Sr<sub>5</sub>NbN<sub>5</sub> (space group Pbcm, no. 57) was studied in DFT (r2SCAN), where its mean Sr on-site force constant equals 107 N/m, its mean Nb on-site force constant equals 551 N/m and its mean N on-site force constant equals 152 N/m. Within r2SCAN+rVV10, Rb<sub>2</sub>CuBr<sub>3</sub> (space group Pnma, no. 62) is found to have a mean Rb on-site force constant of 33 N/m, a mean Cu on-site force constant of 39 N/m and a mean Br on-site force constant of 49 N/m. BaMg<sub>2</sub>O<sub>3</sub> (space group Immm, no. 71) was studied in DFT (r2SCAN), where its mean Ba on-site force constant equals 108 N/m, its mean Mg on-site force constant equals 191 N/m and its mean O on-site force constant equals 153 N/m. BaCa<sub>3</sub>Te<sub>4</sub> (space group P6<sub>3</sub>/mmc, no. 194) was studied in r2SCAN+rVV10, where its mean Ba on-site force constant equals 70 N/m, its mean Ca on-site force constant equals 61 N/m and its mean Te on-site force constant equals 69 N/m. FePdSbO6 (space group P-31c) was studied in r2SCAN+U, where its mean Fe on-site force constant equals 166 N/m, its mean Pd on-site force constant equals 645 N/m, its mean Sb on-site force constant equals 542 N/m and its mean O on-site force constant equals 236 N/m. Li<sub>3</sub>BP<sub>2</sub>O<sub>8</sub> (space group P-1, no. 2) was studied in DFT (r2SCAN), where its mean Li on-site force constant equals 65 N/m, its mean B on-site force constant equals 493 N/m, its mean P on-site force constant equals 1058 N/m and its mean O on-site force constant equals 392 N/m. Ba<sub>2</sub>Gd<sub>2</sub>Si<sub>4</sub>O<sub>13</sub> (space group C2/c, no. 15) was studied in DFT (r2SCAN), where its mean Ba on-site force constant equals 99 N/m, its mean Gd on-site force constant equals 230 N/m, its mean Si on-site force constant equals 733 N/m and its mean O on-site force constant equals 293 N/m. AlSiAsSe (space group P3m1, no. 156) was studied in r2SCAN+rVV10, where its mean Al on-site force constant equals 171 N/m, its mean Si on-site force constant equals 203 N/m, its mean As on-site force constant equals 161 N/m and its mean Se on-site force constant equals 143 N/m. Nb<sub>4</sub>VS<sub>8</sub> (space group P6<sub>3</sub>/mmc, no. 194) was studied in DFT (r2SCAN), where its mean Nb on-site force constant equals 297 N/m, its mean V on-site force constant equals 166 N/m and its mean S on-site force constant equals 184 N/m. Within r2SCAN+U, zinc chromite (space group Fd-3m, no. 227) is found to have a mean Zn on-site force constant of 170 N/m, a mean Cr on-site force constant of 382 N/m and a mean O on-site force constant of 247 N/m. Within r2SCAN+U, Zn<sub>2</sub>Fe<sub>3</sub>CrO<sub>8</sub> (space group R-3m, no. 166) is found to have a mean Zn on-site force constant of 161 N/m, a mean Fe on-site force constant of 251 N/m, a mean Cr on-site force constant of 343 N/m and a mean O on-site force constant of 210 N/m. BaAg<sub>2</sub>TiO<sub>4</sub> (space group I222, no. 23) was studied in DFT (r2SCAN), where its mean Ag on-site force constant equals 87 N/m, its mean Ba on-site force constant equals 75 N/m, its mean Ti on-site force constant equals 502 N/m and its mean O on-site force constant equals 162 N/m. alpha-GaO(OH) (space group Pnma) was studied in DFT (r2SCAN), where its mean Ga on-site force constant equals 289 N/m, its mean O on-site force constant equals 319 N/m and its mean H on-site force constant equals 222 N/m. Within DFT (r2SCAN), sederholmite (nickel selenide) is found to have a mean Ni on-site force constant of 90 N/m and a mean Se on-site force constant of 118 N/m. Within r2SCAN+rVV10, MgZnSe2 (space group R3m) is found to have a mean Mg on-site force constant of 111 N/m, a mean Zn on-site force constant of 90 N/m and a mean Se on-site force constant of 127 N/m. Within r2SCAN+U, MgFeGe<sub>2</sub>O<sub>6</sub> (space group C2/c, no. 15) is found to have a mean Mg on-site force constant of 153 N/m, a mean Fe on-site force constant of 173 N/m, a mean Ge on-site force constant of 567 N/m and a mean O on-site force constant of 260 N/m. Within r2SCAN+U, Mg4MnO5 (space group C2/m) is found to have a mean Mg on-site force constant of 179 N/m, a mean Mn on-site force constant of 167 N/m and a mean O on-site force constant of 182 N/m. Tl<sub>2</sub>Mn(H<sub>2</sub>P<sub>2</sub>O<sub>7</sub>)<sub>2</sub>·2H<sub>2</sub>O (space group P-1, no. 2) was studied in r2SCAN+U, where its mean Tl on-site force constant equals 25 N/m, its mean Mn on-site force constant equals 148 N/m, its mean H on-site force constant equals 215 N/m, its mean P on-site force constant equals 1029 N/m and its mean O on-site force constant equals 405 N/m. maricite-type AgMnVO<sub>4</sub> was studied in r2SCAN+U, where its mean Ag on-site force constant equals 62 N/m, its mean Mn on-site force constant equals 116 N/m, its mean V on-site force constant equals 708 N/m and its mean O on-site force constant equals 210 N/m. CdZn<sub>3</sub>O<sub>4</sub> (space group Pmn2<sub>1</sub>, no. 31) was studied in DFT (r2SCAN), where its mean Cd on-site force constant equals 155 N/m, its mean Zn on-site force constant equals 172 N/m and its mean O on-site force constant equals 189 N/m. Co<sub>3</sub>Ir<sub>2</sub> (space group C2/m, no. 12) was studied in DFT (r2SCAN), where its mean Co on-site force constant equals 122 N/m and its mean Ir on-site force constant equals 194 N/m. Within r2SCAN+rVV10, Ba<sub>2</sub>Ca<sub>2</sub>BiSbO (space group I4mm, no. 107) is found to have a mean Ba on-site force constant of 64 N/m, a mean Ca on-site force constant of 79 N/m, a mean Bi on-site force constant of 74 N/m, a mean Sb on-site force constant of 75 N/m and a mean O on-site force constant of 65 N/m. Fe<sub>2</sub>O(PO<sub>4</sub>) (space group C2/c, no. 15) was studied in r2SCAN+U, where its mean Fe on-site force constant equals 183 N/m, its mean P on-site force constant equals 997 N/m and its mean O on-site force constant equals 309 N/m. Within r2SCAN+rVV10, Sr<sub>3</sub>BiP (space group Pnma, no. 62) is found to have a mean Sr on-site force constant of 64 N/m, a mean Bi on-site force constant of 53 N/m and a mean P on-site force constant of 97 N/m.